| Crystal | Space group | System | Theory | Result |
|---|---|---|---|---|
| perovskite ZnGeO₃ | Pnma | Zn_Ge center | the study of a defect (r²SCAN, against HSE06's band edges) | defect's formation energy in mid-gap, under the growth that favours it 2.15 eV |
| Sm₂MgPdO₆ | P2₁/c | vanadium substituting for palladium | the study of a defect (r²SCAN, against HSE06's band edges) | defect's formation energy in mid-gap, under the growth that favours it 0.57 eV |
| BaMgBiF | P4/nmm | Cs_Ba center | the study of a defect (r²SCAN+rVV10, against HSE06's band edges) | defect's formation energy in mid-gap, under the growth that favours it 0.62 eV |
| Ag₃NSeO₃ | R3c | Pd_Ag center | the study of a defect (r²SCAN, against HSE06's band edges) | defect's formation energy in mid-gap, under the growth that favours it 1.16 eV |
| BiSb₇Te₁₂ | C2/m | Cr_Sb center | the study of a defect (r²SCAN+rVV10, against HSE06's band edges) | defect's formation energy in mid-gap, under the growth that favours it 0.25 eV |
| Sr₂SnO₄ | Cmce | Sᵢ center | the study of a defect (r²SCAN, against HSE06's band edges) | defect's formation energy in mid-gap, under the growth that favours it 3.32 eV; interstitial's formation energy in mid-gap, from its element 2.07 eV |
| Ge₂SeS | Pmc2₁ | Ga_Ge center | the study of a defect (r²SCAN+rVV10, against HSE06's band edges) | defect's formation energy in mid-gap, under the growth that favours it 0.92 eV |
| In₂TeS₅ | P1 | Cuᵢ center | the study of a defect (r²SCAN+rVV10, against HSE06's band edges) | defect's formation energy in mid-gap, under the growth that favours it 0.20 eV; interstitial's formation energy in mid-gap, from its element -0.61 eV |
| Cu₃POSe₃ | Cm | Sb_Se center | the study of a defect (r²SCAN, against HSE06's band edges) | defect's formation energy in mid-gap, under the growth that favours it 1.74 eV; defect's formation energy in mid-gap on its cheapest site, under the growth that favours it 1.74 eV |
| Sn₂O₃ | P2₁/c | Hᵢ center | the study of a defect (r²SCAN+rVV10, against HSE06's band edges) | defect's formation energy in mid-gap, under the growth that favours it 0.99 eV |
| β′-MoO₃ | P2₁/c | Ge_Mo center | the study of a defect (r²SCAN, against HSE06's band edges) | defect's formation energy in mid-gap, under the growth that favours it 3.42 eV |
| CuGaTeSe | I212121 | Sb on Te's site | the study of a defect (r²SCAN+rVV10, against HSE06's band edges) | defect's formation energy in mid-gap, under the growth that favours it 0.67 eV |
| Ag₂GeS₃ | Cmc2₁ | B_Ge center | the study of a defect (r²SCAN, against HSE06's band edges) | defect's formation energy in mid-gap, under the growth that favours it 0.50 eV; defect's formation energy in mid-gap on its cheapest site, under the growth that favours it 0.50 eV |
| MgSiAsP | I2₁2₁2₁ | Pdᵢ center | the study of a defect (r²SCAN, against HSE06's band edges) | defect's formation energy in mid-gap, under the growth that favours it 1.60 eV; interstitial's formation energy in mid-gap, from its element 0.70 eV |
| YAl₇N₈ | Cm | Fe_Al center | the study of a defect (r²SCAN, against HSE06's band edges) | defect's formation energy in mid-gap, under the growth that favours it 1.05 eV |
| MgZn₇O₈ | P3m1 | Pb_Mg center | the study of a defect (r²SCAN, against HSE06's band edges) | defect's formation energy in mid-gap, under the growth that favours it 1.05 eV |
| Ag₂PbO₂ | C2/c | Vac_Ag center | the study of a defect (r²SCAN+rVV10, against HSE06's band edges) | defect's formation energy in mid-gap, under the growth that favours it 0.83 eV |
| La₃Sb₅O₁₂ | I-43m | Sn_Sb center | the study of a defect (r²SCAN, against HSE06's band edges) | defect's formation energy in mid-gap, under the growth that favours it 1.02 eV; defect's formation energy in mid-gap on its cheapest site, under the growth that favours it 0.93 eV |
| CaSi₂O₅ | P-1 | Brᵢ center | the study of a defect (r²SCAN, against HSE06's band edges, with one trapped carrier's self-interaction removed) | defect's formation energy in mid-gap, under the growth that favours it 6.42 eV; interstitial's formation energy in mid-gap, from its element 5.34 eV |
| CdBeTe₂ | Pna2₁ | As_Te center | the study of a defect (r²SCAN+rVV10, against HSE06's band edges, with one trapped carrier's self-interaction removed) | defect's formation energy in mid-gap, under the growth that favours it -0.06 eV |
| Cd₃BeSe₄ | P-43m | O_Se center | the study of a defect (r²SCAN+rVV10, against HSE06's band edges) | defect's formation energy in mid-gap, under the growth that favours it 3.01 eV |
| Cu₂CdGeTe₂Se₂ | C2 | Agᵢ center | the study of a defect (r²SCAN+rVV10, against HSE06's band edges) | defect's formation energy in mid-gap, under the growth that favours it 1.03 eV; interstitial's formation energy in mid-gap, from its element 0.98 eV |
| Zr3TiO8 | I-42m | interstitial Mg | the study of a defect (r²SCAN, against HSE06's band edges) | defect's formation energy in mid-gap, under the growth that favours it 0.78 eV; interstitial's formation energy in mid-gap, from its element -1.51 eV |
| Ga₄GeSb₂Se | I-42m | Coᵢ center | the study of a defect (r²SCAN, against HSE06's band edges) | defect's formation energy in mid-gap, under the growth that favours it 2.15 eV; interstitial's formation energy in mid-gap, from its element 1.47 eV |
| wurtzite CdTe | P63mc | Sn on Te's site | the study of a defect (r²SCAN+rVV10, against HSE06's band edges) | defect's formation energy in mid-gap, under the growth that favours it 1.92 eV |
| inverse spinel Zn2SnO4 | Imma | interstitial Mg | the study of a defect (r²SCAN, against HSE06's band edges) | defect's formation energy in mid-gap, under the growth that favours it -0.10 eV; interstitial's formation energy in mid-gap, from its element -3.33 eV |
| Bi₂O₂S | Pnnm | Ru_Bi center | the study of a defect (r²SCAN, against HSE06's band edges) | defect's formation energy in mid-gap, under the growth that favours it 1.81 eV |
| Cu3Ga3Te4Se2 | C2 | Mg on Cu's site | the study of a defect (r²SCAN+rVV10, against HSE06's band edges) | defect's formation energy in mid-gap, under the growth that favours it 0.79 eV |
| Zn₂Ti₃O₈ | P4₃32 | Li_Zn center | the study of a defect (r²SCAN, against HSE06's band edges, with one trapped carrier's self-interaction removed) | defect's formation energy in mid-gap, under the growth that favours it 0.66 eV; defect's formation energy in mid-gap on its cheapest site, under the growth that favours it 0.66 eV |
| o-HfO₂ | Pca2₁ | Auᵢ center | the study of a defect (r²SCAN, against HSE06's band edges) | defect's formation energy in mid-gap, under the growth that favours it 7.37 eV; interstitial's formation energy in mid-gap, from its element 7.37 eV |
| PrTeI | Pmmn | interstitial As | the study of a defect (r²SCAN+rVV10, against HSE06's band edges) | defect's formation energy in mid-gap, under the growth that favours it 1.95 eV; interstitial's formation energy in mid-gap, from its element 1.71 eV |
| SrSI | C2/m | N_S center | the study of a defect (r²SCAN+rVV10, against HSE06's band edges) | defect's formation energy in mid-gap, under the growth that favours it 3.69 eV |